C (space group Fd-3m, cubic), interstitial Fe, charge -2 by DFT-HSE06 (remark: from a small supercell, whose images affect the defect strongly) => dNN(Fe–C) 1.67 Å, spring constant for stretching between iron and the closest carbon atom 38.9 eV/Å², iron–carbon separation for the 2nd through 4th closest neighboring carbon atoms 1.78 Å, Fe–C stretching force constant for the 2nd to 4th nearest C atoms 23.5 eV/Å², iron–carbon separation for the 5th to 6th closest neighbouring carbon atoms 1.83 Å, radial spring constant between iron and the 5th to 6th closest carbon atoms 21.0 eV/Å²
3C-SiC, substitutional Fe on the C site, charge +2, 2 unpaired electrons, Fe relaxed off the site, like an interstitial beside a vacancy by DFT-PBEsol (remark: from a small supercell, whose images affect the defect strongly; rough, as it relaxed to another structure than r2SCAN's; that move may be an artifact of one k-point; rough, as its distortion may be an artifact of one k-point) => shortest Fe–C distance among the neighbors of Fe and of its initial site 1.98 Å, d(Fe–C) for the 2nd–3rd closest C neighboring Fe or its starting site 2.07 Å, shortest Fe–Si distance among the neighbors of Fe and of its initial site 2.18 Å, d(Fe–Si) for the 2nd–3rd closest Si neighboring Fe or its starting site 2.18 Å, Fe–Si distance (4th to 5th nearest Si among the neighbors of Fe and of its initial site) 2.44 Å, distance r(Fe–Si) to the 6th nearest Si (counting atoms neighbouring Fe or its site before relaxation) 2.50 Å